Q: What does r2SCAN give for Zr5Zn2Bi (I4/mcm)?
A: The mean Bader basin volume (Zr) is 19.0 Å³, the mean Bader basin volume (Zn) is 22.1 Å³ and the mean Bader basin volume (Bi) is 32.8 Å³.

Task: estimate the r²SCAN+rVV10 result for ZnAl2Cl8 (C2/m).
Answer: distance to the next valence band 0.00 eV

Task: estimate the r2SCAN result for Sn(SO4)2 (stannic sulfate) (P2_1/c).
Answer: theoretical least direct gap slope with log volume -7.85 eV and hydrostatic bulk modulus 52.6 GPa

Task: estimate the r2SCAN result for KBa3IrO6 (R-3c).
Answer: energy of formation -2.20 eV/atom

Task: estimate the r2SCAN result for MgCuGa (Imma).
Answer: energy of formation -0.20 eV/atom

Task: estimate the r2SCAN result for V2Co3Si (P6_3/mmc).
Answer: electrons per atom (filled shells, V 3d) 3.9, band centre from the Fermi level (filled shells, V 3d) -1.85 eV, electrons per atom (filled shells, Co 3d) 7.9, band centre from the Fermi level (filled shells, Co 3d) -2.39 eV, electrons per atom (filled shells, Si 3p) 3.2 and band centre from the Fermi level (filled shells, Si 3p) -4.48 eV

Task: estimate the r²SCAN+U shifted to the HSE06 gap result for GaTiV2O6 (R3).
Answer: refractive index at 589 nm (across c) 2.96 and refractive index at 589 nm (along c) 2.75

Task: estimate the r2SCAN result for MoPd2Zn (P4/mmm).
Answer: electrons per atom (filled shells, Mo 4d) 5.2, band centre from the Fermi level (filled shells, Mo 4d) -2.60 eV, electrons per atom (filled shells, Pd 4d) 9.3, band centre from the Fermi level (filled shells, Pd 4d) -3.60 eV, electrons per atom (filled shells, Zn 3d) 10 and band centre from the Fermi level (filled shells, Zn 3d) -7.56 eV